compound & theory & remark & ΔE of reaction with adsorbates at infinite separation [eV] \\
\hline
the reaction CH3NC(CH2)NCH2* → CH3NC(CH2)NCH* + H* on Ru(10-11) & RPBE//rev-vdW-DF2 & not checked against measurements & -0.23 \\